[r2SCAN+rVV10] CsSeO2F in P21/m: n(F 2p) per atom summed over filled states = 5.6, occupied F 2p band center relative to the valence band maximum = -3.60 eV